DFT results

BEEF-vdW gives MgCdZn₂Se₄ (I4̄2m) a hole mass (harmonic mean over directions) of 0.312 m_e.

EAM (force field) predicts that Co3PtNi2 (P2/m) (+0.75% uniaxial strain along [010]) has an energy relative to the unstrained cell of 0.305 meV/atom and a uniaxial stress, positive in tension of 1.143 GPa.

DFT-HSE06 gives ScCo₂Ga₂ (I4/mmm) a density of states within about 0.2 eV of the Fermi level of 0.412 states/eV per atom.

DFT-HSE06 gives K2LiTiCl6 (P-3m1) a lattice constant a of 7.048 Å, a lattice constant c of 6.070 Å, a density of 2.199 g/cm³ and a mean distance to the nearest neighbour of 2.625 Å.

DFT-r2SCAN predicts that Ni₉InSn₂ (P4/mmm) has a density of states within about 0.4 eV of the Fermi level of 0.738 states/eV per atom, a spin polarisation near the Fermi level of -29.17 % and a largest spin moment on one atom of 0.307 μB.

EAM (force field) gives Fe₃Ni₂ (R3̄m) a bulk modulus of 130 GPa. In experiments on Fe0.60Ni0.40 (alloy, Fm-3m), the bulk modulus is 129 GPa (paramagnetic-state modulus).

DFT-r2SCAN gives TiHfCN (P4/mmm) a volume of 11.0 Å³ per atom.

MS0 predicts that Zr₂I₄BrCl (Pm) (under 1.5 GPa pressure) has a theoretical band gap of 0.19 eV.